First-principles data

With PET-OMAD-S (machine-learned potential), we obtain for neutral interstitial lithium in WO<sub>3</sub> (tungstia) (P-42<sub>1</sub>m) (supercell size: 32 atoms, chemical potential limit: W-rich) a formation energy of -2.68 eV.
With PET-OMat-S (machine-learned potential), we obtain for a neutral silicon vacancy defect (site 2 of 7) in MoW<sub>3</sub>GeSi<sub>7</sub> (Pm) (24-atom supercell, referenced to the pure elements) a formation energy of 2.19 eV.
With AM05, we obtain for a neutral tantalum vacancy defect in TaZrBa<sub>2</sub>O<sub>6</sub> (Fm-3m) (40-atom supercell, referenced to the pure elements) (remark: doubtful: it includes the strain energy of another functional's geometry) a formation energy of 5.66 eV.
Calculations on a neutral beryllium antisite on the arsenic site in Be<sub>2</sub>K<sub>2</sub>AsP (P-6m2) (24-atom supercell, referenced to the pure elements) with MACE-MPA-0 (machine-learned potential) yield a formation energy of 4.33 eV.
Calculations on a neutral phosphorus vacancy defect in Al<sub>2</sub>In<sub>2</sub>N<sub>3</sub>P (Cm) (32-atom supercell, referenced to the pure elements) with PBE (remark: doubtful: it includes the strain energy of another functional's geometry) yield a formation energy of 1.89 eV.
With MACE-MPA-0 (machine-learned potential), we obtain for a neutral bismuth antisite on the lutetium site in Bi<sub>2</sub>LuO<sub>4</sub>Cl (P4/mmm) (32-atom supercell, referenced to the pure elements) a formation energy of 6.53 eV.
Calculations on a neutral tin vacancy in alpha-elemental tin (32-atom supercell, referenced to the pure elements) with LDA (remark: doubtful: it includes the strain energy of another functional's geometry) yield a formation energy of 2.34 eV. As measured, Sn (β, I41/amd) has a vacancy formation energy of 0.51 eV.
With r²SCAN+D4, we obtain for a neutral sulfur vacancy defect (next to 1 Cd, 2 Mg and 1 Zn) in ZnMgCd<sub>2</sub>S<sub>3</sub>Te (Pm) (32-atom supercell, referenced to the pure elements) (remark: doubtful: it includes the strain energy of another functional's geometry) a formation energy of 4.01 eV.
Calculations on a neutral sulfur antisite on the selenium site in a sheet of Ga<sub>2</sub>SeS (48-atom supercell, referenced to the pure elements) with LDA (remark: doubtful: it includes the strain energy of another functional's geometry) yield a formation energy of -0.34 eV.
Calculations on a neutral molybdenum vacancy defect in MoTaSe<sub>4</sub> (P-6m2) (24-atom supercell, referenced to the pure elements) with PBE (remark: doubtful: it includes the strain energy of another functional's geometry) yield a formation energy of 4.79 eV.
With r²SCAN, we obtain for a neutral carbon vacancy defect in Ge<sub>3</sub>C (P-6m2) (supercell size: 32 atoms, chemical potential limit: Ge-rich) a formation energy of 2.40 eV.
Calculations on a neutral magnesium antisite on the gallium site in Ga<sub>3</sub>Mg (P6<sub>3</sub>/mmc) (supercell size: 24 atoms, chemical potential limit: Mg-rich) with r²SCAN (remark: doubtful) yield a formation energy of -0.41 eV.
With PBE, we obtain for a neutral selenium vacancy defect (site 1 of 3) in a sheet of PtSeTe (36-atom supercell, referenced to the pure elements) a formation energy of 1.25 eV.
With LDA, we obtain for a neutral Ge vacancy in AuGaGeTe4 (I-4) (35-atom cell, from the pure elements) (remark: doubtful: it includes the strain energy of another functional's geometry) a formation energy of 2.38 eV.
With PET-OMat-S (machine-learned potential), we obtain for a neutral Ge vacancy (site 2 of 4) in SnGe4STe4 (Cm) (30-atom cell, from the pure elements) (remark: doubtful: it includes the strain energy of another functional's geometry) a formation energy of 0.58 eV.
With PET-OMAD-S (machine-learned potential), we obtain for a neutral Al-on-In antisite in InAlPSb (R3m) (28-atom cell, from the pure elements) a formation energy of -0.51 eV.
With PBEsol, we obtain for a neutral Sb-on-In antisite (site 1 of 2) in In2GaSb3 (P3m1) (24-atom cell, from the pure elements) a formation energy of 1.40 eV.
With revPBE, we obtain for the neutral V_Re defect in Li2IrReO6 (lithium iridium rhenium oxide) (R-3) (40-atom cell, from the pure elements) (remark: doubtful: it includes the strain energy of another functional's geometry) a formation energy of 6.76 eV.
With PET-MAD-S 1.6 (machine-learned potential), we obtain for a neutral yttrium vacancy defect in NbYSi<sub>4</sub> (Amm2) (30-atom supercell, referenced to the pure elements) a formation energy of 3.81 eV.
Calculations on a neutral C interstitial in Ge7C (P3m1) (32-atom cell, C-rich) with TPSS (remark: doubtful: it includes the strain energy of another functional's geometry) yield a formation energy of 1.10 eV.
With PBE, we obtain for a neutral silver vacancy defect (site 3 of 4) in SnAlAg<sub>6</sub> (Pmm2) (32-atom supercell, referenced to the pure elements) (remark: doubtful) a formation energy of 0.58 eV.
Calculations on a neutral germanium antisite on the silicon site in GeSiC<sub>2</sub> (P-4m2) (32-atom supercell, referenced to the pure elements) with PET-OMat-S+D3(BJ) (machine-learned potential) yield a formation energy of 1.30 eV.
Calculations on a neutral iridium antisite on the indium site (11-fold site) in In<sub>5</sub>IrLa (P4/mmm) (28-atom supercell, referenced to the pure elements) with optB88-vdW yield a formation energy of 1.53 eV.
With PBE, we obtain for a neutral native selenium interstitial in HfCrCuSe<sub>4</sub> (P2/m) (28-atom supercell, referenced to the pure elements) (remark: doubtful: it includes the strain energy of another functional's geometry) a formation energy of 3.96 eV.
Calculations on a neutral nitrogen vacancy defect in Ca<sub>2</sub>NH (dicalcium nitride hydride) (P-3m1) (36-atom supercell, referenced to the pure elements) with MACE-MPA-0 (machine-learned potential) yield a formation energy of 2.37 eV.
Calculations on a neutral silicon vacancy defect in TaHfSi<sub>2</sub> (R-3m) (28-atom supercell, referenced to the pure elements) with PBEsol yield a formation energy of 1.80 eV.
With PBE, we obtain for a neutral platinum antisite on the tungsten site in MoPt2-type Pt<sub>2</sub>W (supercell size: 27 atoms, chemical potential limit: Pt-rich) (remark: doubtful: it includes the strain energy of another functional's geometry) a formation energy of -0.03 eV.
Calculations on a neutral native zirconium interstitial in tetragonal zirconium(IV) oxide (supercell size: 48 atoms, chemical potential limit: O-rich) with MACE-MPA-0 (machine-learned potential) yield a formation energy of 13.10 eV.
Calculations on a neutral Sb vacancy (site 3 of 3) in a sheet of ScSb3Se2Te4 (20-atom cell, from the pure elements) with PBEsol (remark: doubtful: it includes the strain energy of another functional's geometry) yield a formation energy of 1.58 eV.
With PET-MAD-S 1.6 (machine-learned potential), we obtain for a neutral sulfur vacancy defect (next to 3 Ta) in WTaS<sub>4</sub> (P-6m2) (24-atom supercell, referenced to the pure elements) (remark: doubtful: it includes the strain energy of another functional's geometry) a formation energy of 3.30 eV.
With r²SCAN, we obtain for a neutral strontium vacancy defect in SnSrP (P4/nmm) (24-atom supercell, referenced to the pure elements) a formation energy of 4.64 eV.
Calculations on a neutral Zn vacancy in wurtzite ZnO (P63mc) (36-atom cell, Zn-rich) with PET-OMat-S (machine-learned potential) yield a formation energy of 5.29 eV.